| Crystal | System | Method | Remark | log10 of the ratio of the uptake rate on Ru(0001) to that on SiO$_{2}$ at 150 °C |
|---|---|---|---|---|
| pair of bare Ru(0001) and, as its reference, amorphous SiO$_{2}$ with 4.1 OH/nm² | initial uptake of tricarbonyl(trimethylenemethane)ruthenium after the inhibitor iodoethane (100 Pa; a layer with a one-molecule gap in each cell wherever it stays), precursor pressure of 10 Pa | transition-state theory on rev-vdW-DF2//r²SCAN+rVV10 (no better than guessing on published processes) | this method missed its lab check on sticking probabilities; first steps on ideal surfaces, not a film's selectivity; one patch of a glass that a learned potential made; the reference surface relaxed to a lower form; the slab has a lower form; this approach missed its lab check on selectivity; uptake on Ru(0001) may be too high | 8.7 |